DFT results

Task: estimate the r2SCAN with semicore states result for an O atom (bonded to 1 In and 2 Ga at 1.84 to 2.18 Å) in amorphous mixed oxide of indium, gallium and zinc in the atomic proportions 2:2:1 (defect-free, melt-quenched sample 8) (remark: such values missed their lab check; a learned potential made the glass).
Answer: quadrupole coupling C_Q of ¹⁷O 5.34 MHz

Q: What does HSE06 on r2SCAN geometries give for an In atom (bonded to 4 O and 1 H; to 5 O without the defect; 1.97 Å from the defect) at an O vacancy holding one H (charge +1; as H on metal; the missing O was bonded to 2 In and 1 Ga; nearest metals Ga at 1.7 Å, In at 2.0 Å, In at 2.4 Å, Ga at 3.3 Å and Zn at 3.8 Å) in a-InGaZnO$_{4}$ at a low density of 4.75 g/cm³ (remark: such values missed their lab check, which had only other elements; a learned potential made the glass)?
A: The quadrupole coupling C_Q of ¹¹⁵In is -103 MHz.